Computed values

Calculations on Nb₇Sr₉O₂₄ in R3̄ with r2SCAN meta-GGA (remark: the magnetic order is undecided) yield a largest atomic moment of 0.23 μB, a magnetisation of 0.01 T, a size of the spin polarisation at Fermi level of 23 % and a lead of parallel spins over the best other order of 4 meV per magnetic atom.
Calculations on KFe₂Ge₄O₁₂H in P1̄ with r2SCAN+U yield a largest atomic moment of 3.97 μB, a magnetisation of 0.00 T and a lead of parallel spins over the best other order of -14.7 meV per magnetic atom.
With r2SCAN meta-GGA, we obtain for Zn₃Mn₂V₅ in Pmm2 (remark: the magnetic order is undecided) a largest atomic moment of 2.97 μB, a magnetisation of 0.04 T and a size of the spin polarisation at Fermi level of 5 %.
Calculations on Sn₁₃Fe₄La₃ in Pm3̄n with r2SCAN meta-GGA yield a largest atomic moment of 2.43 μB, a magnetisation of 0.00 T, a size of the spin polarisation at Fermi level of 0.00 % and a lead of parallel spins over the best other order of -32 meV per magnetic atom.
Calculations on Cu2SeO6 in P-1 with r2SCAN+rVV10 yield a largest atomic moment of 0.65 μB and a magnetisation of 0.00 T.
With r2SCAN+U, we obtain for Tc₂CrO₂F₇ in C2/c a largest atomic moment of 2.38 μB and a lead of parallel spins over the best other order of -223 meV per magnetic atom.
With r2SCAN+U, we obtain for CoNbF6 in P-1 a largest atomic moment of 2.62 μB, a magnetisation of 0.00 T and a lead of parallel spins over the best other order of -2 meV per magnetic atom.
With r2SCAN meta-GGA, we obtain for Tl₃Co₄Lu₃ in Cmmm (remark: the magnetic order is undecided) a largest atomic moment of 1.94 μB, a magnetisation of 0.40 T, a size of the spin polarisation at Fermi level of 25 % and a lead of parallel spins over the best other order of 0.0 meV per magnetic atom.
Calculations on Au₅Ru₃ in Cmcm with r2SCAN meta-GGA (remark: the magnetic order is undecided) yield a largest atomic moment of 0.42 μB, a magnetisation of 0.00 T, a size of the spin polarisation at Fermi level of 0.00 % and a lead of parallel spins over the best other order of 0.0 meV per magnetic atom.
Calculations on Sr8Ru4WTeO24 in P-1 with r2SCAN meta-GGA yield a largest atomic moment of 1.31 μB, a magnetisation of 0.00 T and a lead of parallel spins over the best other order of -58 meV per magnetic atom.
Calculations on WMn₂O₅ in P2₁/c with r2SCAN+U yield a largest atomic moment of 4.14 μB, a magnetisation of 0.00 T and a lead of parallel spins over the best other order of -18 meV per magnetic atom.
Calculations on Cu₂Co₃Pr in P6/mmm with r2SCAN meta-GGA (remark: 4f moments left out) yield a largest atomic moment of 1.75 μB, a magnetisation of 0.00 T, a size of the spin polarisation at Fermi level of 0.00 % and a lead of parallel spins over the best other order of -34 meV per magnetic atom.